Simulation summary

r2SCAN meta-GGA gives ZrLiKS$_{3}$ [P2$_{1}$/m, no. 11] an energy separation between the two highest valence bands of 0.00 eV.
r2SCAN+rVV10 gives Au$_{2}$BaF$_{12}$ [P$\bar{4}$m2, no. 115] an energy separation between the two highest valence bands of 0.00 eV.
r2SCAN meta-GGA predicts that KFr$_{4}$F$_{5}$ [I4/m, no. 87] has an energy separation between the two highest valence bands of 0.00 eV.
r2SCAN meta-GGA predicts that TaCu$_{3}$Se$_{2}$S$_{2}$ [Cmm2, no. 35] has an energy separation between the two highest valence bands of 0.00 eV.
r2SCAN+rVV10 gives CsTl2SF [P21/m] an energy separation between the two highest valence bands of 0.48 eV.
r2SCAN+rVV10 predicts that Hg$_{2}$KRbBr$_{6}$ [R3, no. 146] has an energy separation between the two highest valence bands of 0.00 eV.
r2SCAN+rVV10 predicts that Ba$_{6}$N$_{3}$ClF$_{2}$ [P$\bar{3}$m1, no. 164] has an energy separation between the two highest valence bands of 0.02 eV.
r2SCAN+rVV10 predicts that Cs3Rb4NaCl8 [R-3m] has an energy separation between the two highest valence bands of 0.00 eV.
r2SCAN+rVV10 predicts that AlYBa$_{2}$S$_{5}$ [Cmc2$_{1}$, no. 36] has an energy separation between the two highest valence bands of 0.00 eV.
r2SCAN meta-GGA gives Ag$_{3}$PF$_{6}$Cl$_{2}$ [C2/m, no. 12] an energy separation between the two highest valence bands of 0.13 eV.
r2SCAN meta-GGA gives BiAgO$_{2}$ [P6$_{3}$/mmc, no. 194] an energy separation between the two highest valence bands of 0.30 eV.
r2SCAN+rVV10 predicts that AgSb$_{2}$ [P2$_{1}$/c, no. 14] has an energy separation between the two highest valence bands of 0.29 eV.
r2SCAN+rVV10 gives C8H18N4O5 [C2] an energy separation between the two highest valence bands of 0.02 eV.
r2SCAN+rVV10 predicts that KLiN$_{2}$H$_{4}$ [Pnma, no. 62] has an energy separation between the two highest valence bands of 0.00 eV.
r2SCAN meta-GGA gives K2NiF4-type Ca$_{2}$GeO$_{4}$ an energy separation between the two highest valence bands of 0.16 eV.
r2SCAN+rVV10 gives C$_{19}$H$_{14}$Cl$_{2}$N$_{2}$O [P$\bar{1}$, no. 2] an energy separation between the two highest valence bands of 0.01 eV.
r2SCAN meta-GGA gives Y$_{3}$RbF$_{10}$ [Fm$\bar{3}$m, no. 225] an energy separation between the two highest valence bands of 0.00 eV.
r2SCAN+rVV10 predicts that Bi$_{3}$LaTe$_{6}$ [P2$_{1}$/m, no. 11] has an energy separation between the two highest valence bands of 0.18 eV.
r2SCAN+rVV10 predicts that ThHgCl$_{6}$ [R$\bar{3}$, no. 148] has an energy separation between the two highest valence bands of 0.01 eV.
r2SCAN+rVV10 gives PtBa$_{2}$Se [R$\bar{3}$m, no. 166] an energy separation between the two highest valence bands of 0.08 eV.
r2SCAN meta-GGA gives Ta$_{3}$AsP$_{6}$O$_{24}$ [R3, no. 146] an energy separation between the two highest valence bands of 1.16 eV.
r2SCAN meta-GGA gives TiZn$_{2}$O$_{4}$ [Fd$\bar{3}$m, no. 227] an energy separation between the two highest valence bands of 0.00 eV.
r2SCAN+rVV10 gives Bi$_{2}$Ba$_{3}$ [R$\bar{3}$c, no. 167] an energy separation between the two highest valence bands of 0.00 eV.
r2SCAN meta-GGA gives Ta$_{2}$YK$_{3}$O$_{8}$ [P$\bar{3}$m1, no. 164] an energy separation between the two highest valence bands of 0.00 eV.
r2SCAN meta-GGA predicts that Rb$_{2}$TeO$_{3}$ [C2/m, no. 12] has an energy separation between the two highest valence bands of 0.05 eV.
r2SCAN meta-GGA predicts that AlNdH$_{6}$ [R$\bar{3}$m, no. 166] has an energy separation between the two highest valence bands of 0.07 eV.
r2SCAN+rVV10 gives AlInSr$_{2}$Se$_{5}$ [Cmc2$_{1}$, no. 36] an energy separation between the two highest valence bands of 0.00 eV.
r2SCAN+rVV10 predicts that Ga$_{6}$CaTe$_{10}$ [C2, no. 5] has an energy separation between the two highest valence bands of 0.12 eV.
r2SCAN meta-GGA gives Pt$_{4}$Ti$_{3}$As$_{4}$ [I$\bar{4}$2m, no. 121] an energy separation between the two highest valence bands of 0.03 eV.
r2SCAN+rVV10 predicts that MgSrBaTe3 [Pnma] has an energy separation between the two highest valence bands of 0.00 eV.
r2SCAN+rVV10 predicts that C$_{5}$H$_{4}$O$_{4}$ [Cmcm, no. 63] has an energy separation between the two highest valence bands of 0.00 eV.
r2SCAN meta-GGA gives rutile HfO$_{2}$ [P4$_{2}$/mnm, no. 136] an energy separation between the two highest valence bands of 0.41 eV.